Within PBEsol, the (100) face of Mg$_2$CuInS$_4$ in No. 121 (d$_{slab}$ = 11.2 Å) is found to have an ionization potential (IP) of 5.02 eV.